Calculations on an O atom (bonded to 3 Ga and 1 Zn; 3.11 Å from the defect) at an O vacancy (charge 0; the missing O was bonded to 2 Ga and 1 Zn; nearest metals Ga at 1.5 Å, Ga at 1.7 Å, Ga at 3.5 Å, Ga at 3.6 Å and Zn at 3.6 Å) in a-GaZnO (Ga:Zn = 1:1) with HSE06 on r²SCAN geometries (remark: such values missed their lab check; a learned potential made the glass; includes a lasting rearrangement of the glass) yield a ¹⁷O quadrupole coupling C_Q (eQV_zz/h) of 4.11 MHz.